First-principles data

formula, space group, case, functional, remark, result
H2 Ra2 Te1, No. 139, "(101) face, film 8.5 angstroms in thickness", r2SCAN, -, CBM depth below vacuum 0.52 eV
Ba2 Bi2 Mg1, No. 36, "(100) face, film 9.9 angstroms in thickness", HSE06, -, surface energy 0.62 J/m²
PtPdTe3S, P3m1, "sheet, 1 layer", rVV10, doubtful, electron work function 4.49 eV
SrZn2Ge2, P4/nmm, "(100) surface, 6.5 Å film", r2SCAN, -, electron work function 4.04 eV
Ag5 Pt3, No. 123, "(110) face, film 4.0 angstroms in thickness", PBEsol, doubtful, density of electronic states g(E) within roughly 0.2 eV on either side of the Fermi level 0.951 states/eV per atom
BaMgGa3, I-4m2, "neutral B interstitial, 25-atom cell, from the pure elements", r2SCAN+SOC, doubtful: it includes the strain energy of another functional's geometry, formation enthalpy 2.03 eV
ordered Sc2In0.5Al0.5, No. 38, -, r2SCAN, -, density of electronic states g(E) within roughly 0.4 eV on either side of the Fermi level 1.075 states/eV per atom
double perovskite CaHe2ZrF6, -, "neutral helium monovacancy (V_{He}), 40-atom supercell, elemental reference states", r2SCAN+D3(BJ)-ATM, -, formation enthalpy 0.04 eV
Ge3 Ni5, No. 193, -, MS-B86bl, -, density of electronic states g(E) within roughly 0.4 eV on either side of the Fermi level 0.395 states/eV per atom
Ir4 Pb3 Sn1, No. 44, -, BEEF-vdW, -, formation energy from the elements 0.17 eV/atom
Bi2 Ge1 O5, No. 36, -, PBEsol, -, formation energy from the elements -1.52 eV/atom
ordered CuIn0.5Ga0.5S2, No. 121, "mercury atom occupying a copper lattice site (Hg_{Cu}), 1-in-8 replacement", r2SCAN, -, unit-cell edge length a 5.516 Å; c-axis length 10.81 Å; average of the 4 shortest interatomic distances from the doping site 2.552 Å; volume change per atom 3.669 %
Ba3 Cr2 S6, No. 167, "nitrogen atom occupying a sulfur lattice site (N_{S}), 1-in-24 replacement", r2SCAN+rVV10, not the ground state, ΔE_sub 2.79 eV
Fe2 Si2 U1, No. 139, "(100) face, film 3.9 angstroms in thickness", r2SCAN, doubtful, electron work function 4.35 eV
Nb1 Pt2, No. 139, "(110) face, film 7.2 angstroms in thickness", HISS, doubtful, electron work function 4.86 eV
ScRuGa, P-62m, "neutral Sc-on-Ru antisite, 27-atom cell, from the pure elements", r2SCAN, -, formation enthalpy 0.90 eV